Simulation summary

* cotunnite-type MgH2: RPA@r2SCAN E − E_rutile 108.0 meV per atom
* MgF2 in Pbcn, orthorhombic: PET-MAD-S 1.6+D3(BJ) (machine-learned potential) E − E_rutile 4.70 meV per atom